Calculated properties

- hafnia (HfO$_{2}$) [Pca2$_{1}$, #29], C–H defect pair (C$_{O}$–H$_{i}$), charge +1, at a 3-fold site of O, C1 symmetry, local vibrational mode: the 2nd highest of 4, a bend or wag of H across its bond to C: HSE06 at r2SCAN's lattice wave number within the harmonic approximation 1260 1/cm
- dimerized Si(100)-(2×1) slab with one Si–NH$_{2}$ and one Si–H bond per dimer (all Si–NH$_{2}$ on the same side of the row), band of the rock of CH2 bonded to C and N (mixed with the rock of CH3 bonded to C; one mode per cell) at the reacting site after the step N-H* + Hf(NEtMe)4 → N-Hf(NEtMe)3* + HNEtMe, A$_{cell}$ = 1.2 nm²: rev-vdW-DF2 (remark: the product may have lower forms) wave number (harmonic) 768 1/cm
- Cu(111) with no preadsorbed species, band of the symmetric Cu-O stretch of O bonded to three Cu (one mode per cell) at the reacting site after the step MoO2Cl2 → MoOCl2* + O*, A$_{cell}$ = 0.9 nm²: r2SCAN+rVV10 (remark: such values missed their lab check in r2SCAN+rVV10; the product may have lower forms) wave number (harmonic) 515 1/cm
- hydroxylated wurtzite ZnO(0001) slab carrying 5.6 bridging OH groups per square nanometer, band of the rock of CH3 bonded to Si (the 3rd highest in wavenumber of 3 such; one mode per cell) at the reacting site after the step O-H* + SiMe3(NMe2) → O-SiMe3* + HNMe2, A$_{cell}$ = 1.1 nm²: rev-vdW-DF2 (remark: such values missed their lab check in r2SCAN+rVV10; the slab has an unscreened polarization field; the product may have lower forms) wave number (harmonic) 641 1/cm
- gallium nitride (GaN), Be–vacancy defect pair (Be$_{Ga}$–Va$_{N}$), charge +2, Cs symmetry, local vibrational mode: the 3rd highest of 5, in a phonon gap: HSE06 at r2SCAN's lattice (remark: its lab check passed, but had no case like this) wave number within the harmonic approximation 472 1/cm
- Au(111) with no preadsorbed species, band of the symmetric C-H stretch of CH3 bonded to Si (3 modes per cell) at the reacting site after the step SiMe3(NMe2) → SiMe3* + NMe2*, A$_{cell}$ = 1.2 nm²: r2SCAN+rVV10 (remark: such values missed their lab check in r2SCAN+rVV10; the real surface's full reconstruction is left out; the product may have lower forms) intensity-weighted mean harmonic frequency 2996 1/cm, anharmonic wavenumber estimated from a Morse potential 2862 1/cm, harmonic wavenumber after deuteration (H → D) 2151 1/cm
- gallium arsenide (GaAs), N–Sn defect pair (N$_{As}$–Sn$_{Ga}$), charge 0, C3v symmetry, local vibrational mode: the highest of 2, 2-fold degenerate: r2SCAN wave number within the harmonic approximation 476 1/cm, harmonic mode frequency ω (64-site supercell, Brillouin zone sampled at one point) 462 1/cm, harmonic vibrational frequency with the defect's ¹⁴N replaced by ¹⁵N 461 1/cm
- bixbyite In2O3 [Ia-3], Mo on In's site next to interstitial O, charge +1, C1 symmetry, local vibrational mode: the 4th highest of 6, mostly of atoms other than the defect's O: r2SCAN (remark: its lab check passed, but had no case like this) wave number within the harmonic approximation 668 1/cm, ¹⁸O-labelled mode wavenumber in the harmonic approximation (label replacing the ¹⁶O of the defect) 665 1/cm